First-principles data

Au(001) on KBr(001) (rock salt structure) / r2SCAN+rVV10 with HSE06 band edges / electron barrier: 2.93 eV
cubic nickel oxide (100) on cubic calcium sulfide (100) / r2SCAN+rVV10 / work of separation: 0.69 J/m² / shortest distance across: 2.69 Å / interface dipole: 0.89 eV
Pm-3m TiRu(110) on F-43m CdS(110) / r2SCAN+rVV10 (remark: this method failed a lab check: work of separation) / work of separation: 2.21 J/m²
cubic beryllium sulfide (100) on monoclinic Ag₂SiS₃(001) / r2SCAN+rVV10 / work of separation: 1.09 J/m² / shortest distance across: 2.04 Å / interface dipole: 0.32 eV